Within PBEsol, trigonal AlBP₂ [P3m1, trigonal] is found to have a shear modulus (Hill average) of 71.52 GPa, a Young's modulus (Hill average) of 175.8 GPa, an elastic constant C11 of 200.6 GPa, an elastic constant C12 of 49.01 GPa and an elastic constant C13 of 46.63 GPa. Within PBEsol, trigonal Ba₃O₉PbTa₂ [P3̄m1, trigonal] (remark: doubtful) is found to have a mean electron mass of 1.35 electron masses. Within r²SCAN, orthorhombic AlO₄PbV [Cmce, orthorhombic] is found to have a net moment of 0.00 μB per atom. tetragonal Co₂NiSi₂ [P4̄c2, tetragonal] was studied in PBE, where its volume equals 12.1 Å³ per atom. Within PBE, monoclinic Hf₃N₆TiZr₂ [Cm, monoclinic] (uniaxial strain ∥ [100]: -0.5%) is found to have a volume of 11.5 Å³ per atom. CsCl-type RuTi (+3% strain along [001], no Poisson relaxation) was studied in PBEsol, where its density of states within about 0.2 eV of the Fermi level equals 0.271 states/eV per atom, its mean Fermi velocity equals 6.345 10⁵ m/s, its energy relative to the unstrained cell equals 15.71 meV/atom and its uniaxial stress, positive in tension equals 11.57 GPa. monoclinic ordered Na₀.₅Li₀.₅GeTaO₅ [C2, monoclinic] was studied in PBEsol, where its shortest distance from Ta to its first shell of neighbours equals 1.947 Å and its longest distance from Ta to its first shell of neighbours equals 2.015 Å. monoclinic CdO₂Sn [P2₁/m, monoclinic] was studied in rev-vdW-DF2, where its volume equals 17.3 Å³ per atom.